Task: estimate the LDA result for monoclinic Bi3SbSeTe5 in Cm (remark: doubtful: it includes the strain energy of another functional's geometry).
Answer: formation energy -0.15 eV/atom

Task: estimate the PET-MAD-S 1.6 (machine-learned potential) result for hexagonal BaO3Ti (+1% uniaxial deformation along [1-100]).
Answer: energy relative to the unstrained cell 0.934 meV/atom and uniaxial stress, positive in tension 2.244 GPa